Computed values

titanium disilicide (TiSi$_{2}$) [Cmcm, #63], carbon replacing silicon, 4c silicon site, first neighbor another silicon atom 2.51 Å away
functional: r2SCAN + defect scattering theory
remark: not checked against measurements; another form has nearly the same energy
average residual resistivity per at.% over crystal directions, dilute limit: 17.8 μΩ cm per at.%
a-axis residual resistivity per atomic percent in the dilute limit: 9.87 μΩ cm per at.%
dρ_0,b/dc (c → 0): 34.1 μΩ cm per at.%
Δρ$_{0}$,c per at.% in the dilute limit: 9.27 μΩ cm per at.%